Simulation summary

| crystal | space group | method | remark | result |
|---|---|---|---|---|
| PtCu3 | Pm-3m | HSEsol | - | volume per atom 12.4 A^3/atom |
| hafnium triselenide | P21/m, monoclinic | r²SCAN+D3(BJ) | - | distance from hafnium to the closest atom in its first coordination shell 2.706 Å; longest Hf bond length in the first coordination shell 2.872 Å |
| Ni2MoP2 | P-3m1, trigonal | mBEEF | doubtful: the average over energy may be far from the value at the Fermi level itself, and can even change the other way | average DOS within approximately ±0.2 eV of the Fermi level 0.295 states/eV per atom |
| NbHfLuO6 | P-31c, trigonal | GGA-PBEsol | - | Voigt–Reuss–Hill shear modulus 81.15 GPa; VRH Young's modulus 209.1 GPa; elastic stiffness constant C11 328.6 GPa; elastic stiffness constant C12 153.5 GPa; elastic stiffness constant C13 108.2 GPa |